HSE06 run on rutile GeO2 (space group P42/mnm), Mn on Ge's site, charge -1, spin 2, about D2h symmetry finished: sum of Ge atomic spin populations = 0.04 electrons, sum of Mn atomic spin populations = 3.73 electrons, sum of O atomic spin populations = 0.23 electrons
DD-r²SCAN run on diamond cubic Si (space group Fd-3m), As on Si's site next to Zn on Si's site, net spin 1 μB at charge 0 and 0 μB at charge -1 (remark: from an extrapolated curve; such barriers missed their lab check, and real ones can be far lower) finished: classical electron capture barrier at charge 0 from the configuration coordinate diagram = 0.78 eV
LAK on r²SCAN geometries run on a-In–Ga–Zn–O with cation ratio In:Ga:Zn = 3:1:1, Zn atom (bonded to 4 O; 3.26 Å from the defect) at interstitial H (charge -1; as a hydroxyl; nearest metals Ga at 2.5 Å, In at 2.6 Å, In at 2.7 Å, Zn at 2.8 Å and In at 2.8 Å) (remark: such values missed their lab check; a learned potential made the glass; it may ionize in a larger cell; metals trap two of the electrons, and in HSE06 such forms are almost never as stable as charge +1) finished: C_Q(⁶⁷Zn) = -27.0 MHz
optB88-vdW//rev-vdW-DF2 run on reaction Si3H8* + Cl* → SiH3SiH2SiH2* + HCl* on Ru/Si-terminated CsCl-type RuSi(110) precovered with 7.2 Cl per nm², 0.97 nm² surface supercell (remark: the same calculation in rev-vdW-DF2 missed its lab check on clean surfaces' barriers; an adsorbed state may be short-lived; the surface itself rearranges; the layer rearranges into a higher form than its reference, and a lower one may exist; the barrier may be too high, as the path starts above the reactants' lowest state; the barrier may be too low, as DFT didn't follow the whole path) finished: reverse reaction barrier with respect to separately adsorbed products = 1.36 eV
PBEsol ΔSCF on r²SCAN+rVV10 geometries run on am-Ta2O5 with a surface OH concentration of 4.7 per nm², surface O atom (bonded to Ta, and to Ta of the adsorbate; 2.1 Å below the adsorbate-free surface's top heavy atom) beside the adsorbed product of the step O-H* + O-Ta(NtBu)(NEt2)2* → (O)2Ta(NtBu)(NEt2)* + HNEt2 (earlier: Ta(NtBu)(NEt2)3 binds at O-H and loses NEt2 as HNEt2), at a coverage of 0.79/nm² (remark: its lab check passed, but had no case like this; one small patch, and a learned potential made the glass; the surface is metastable, as it has a lower form; the product may have lower forms) finished: BE(O 1s) relative to E_vac of the surface prior to adsorption (single-line experimental calibration) = 534.57 eV, O 1s binding energy shift relative to the substrate peak = -0.78 eV
HSE06 run on hydrogen interstitial close to the amorphous ZrO2/amorphous Al2O3 interface, within amorphous Al2O3, 1.4 Å off interface 2, attached to 1 O in charge state q = +1, to 1 Zr in charge state q = -1, electron chemical potential at the VBM of a-ZrO2, H2 molecules as reference (remark: one site in one model; the H stays a proton, with its electrons on the stack's own atoms; not checked against measurements) finished: defect formation energy in charge state 0 = 1.31 eV
r²SCAN with half a core hole run on a-In–Ga–Zn–O with cation ratio In:Ga:Zn = 1:1:2, O atom (neighbours Zn at 1.89 Å (which has 4 O), Zn at 1.91 Å (4 O), In at 2.13 Å (6 O)), pristine, quenched model 8, 1 eV broadening, energies calibrated against the measured ZnO peak (remark: not checked against measurements; a learned potential made the glass) finished: absolute height of the 1st of 2 peaks in the oxygen K-edge absorption spectrum = 0.93 Mb, maximum cross-section σ_max of O K-edge absorption peak 2 of 2 = 1.28 Mb
harmonic transition-state theory on r²SCAN+rVV10//rev-vdW-DF2 run on SiCl2I* dissociation into SiCl2* + I* on ScSi(010) (Sc/Si termination, c < a < b setting) (remark: the same calculation in rev-vdW-DF2 missed its lab check on barriers; further bonds break past the saddle) finished: log10 k_f(200 °C) in s⁻¹ = 11.0, log10 k_f(300 °C) in s⁻¹ = 11.2, log10 k_f(400 °C) in s⁻¹ = 11.4, lg(k_rev/s⁻¹) at 300 °C, site-normalised, unit coverages = 0.1
PBEsol on r²SCAN geometries run on Ru2Al3 (space group I4/mmm), Si migration by the vacancy mechanism, on Al's site, paired with a vacancy of Al (remark: not checked against measurements) finished: solute–vacancy binding energy (positive = attractive) = 0.14 eV
RPBE//rev-vdW-DF2 run on reaction cyclo[CH2CH2CHCHCH]* → CpH* + H* on Al/Cu-terminated η2-CuAl(001) (axes b < c < a) (remark: not checked against measurements) finished: ΔE of reaction with adsorbates at infinite separation = 0.21 eV
rev-vdW-DF2 run on α-cristobalite SiO2(101) with a single-silanol density of 4.9 nm⁻², band of the Si-O stretch of OH bonded to Si (one mode per cell) at the reacting site after the step O-SiMe3* + InMe3 → O-InMe2* + SiMe4 (earlier: SiMe3(NMe2) binds at O-H and loses NMe2 as HNMe2), 1.6 nm² supercell (remark: not checked against measurements; the product may have lower forms) finished: infrared band strength per cell for out-of-plane polarisation = 34 km/mol
r²SCAN+rVV10//rev-vdW-DF2 run on HCOOH* → CHOH* + O* on Mo(110) already carrying 2.9 × 10¹⁴ (CH3)3CN/cm², 1.75 nm² surface supercell (remark: not checked against measurements) finished: ΔE of reaction with adsorbates at infinite separation = -1.48 eV
RPBE run on hafnium diboride (space group P6/mmm), AlB2 prototype, [10-10] tensile loading, all other stresses zero finished: true stress σ at a tensile strain of 11.2% = 32.7 GPa, true stress σ at a tensile strain of 12.5% = 32.4 GPa, true stress σ at a tensile strain of 15% = 31.1 GPa
r²SCAN on HSE06 geometries run on indium(III) phosphide, oxygen-sulfur pair (O(P)–S(P)), charge +1, spin 1/2, about Cs symmetry, nucleus: P with 4 In at 2.55 to 2.58 Å, 2.58 Å from the atom with the most spin, mean of 2 alike (remark: this charge is never the stable one; the isotropic part lacks core polarization) finished: isotropic component of the phosphorus-31 hyperfine tensor = 118 MHz, ³¹P anisotropic hyperfine coupling constant b (A∥ = a + 2b) = 14.1 MHz
r2SCAN run on a Ga vacancy near the interface of Si3N4 on the polar faces of Al0.25Ga0.75N, 5.8 Å into the Al0.25Ga0.75N from interface 1, the metal face, (0001), of Al0.25Ga0.75N against Si3N4, at a site bonded to 4 N (remark: one site in one model; a metastable level in HSE06; the defect moves or rebonds away from this site; the same calculation in HSE06 missed its lab check) finished: energy of the +3/0 transition level relative to the valence-band edge of Al0.25Ga0.75N = 0.45 eV
optB88-vdW//rev-vdW-DF2 run on elementary step SiH2I2* → SiHI2* + H* on the Si termination of Mo3Si(110) at 5.9 nm⁻² I precoverage, 1.35 nm² surface supercell (remark: not checked against measurements; the layer rearranges into a higher form than its reference, and a lower one may exist) finished: ΔE of reaction with adsorbates at infinite separation = 0.89 eV